Computed values

| compound | space group | case | functional | remark | highest optical phonon frequency at Γ [cm^-1] |
|---|---|---|---|---|---|
| HfTiNb₈ | Cmmm, #65 | +1.5% equibiaxial strain in (010) | r2SCAN | without LO-TO splitting | 222 |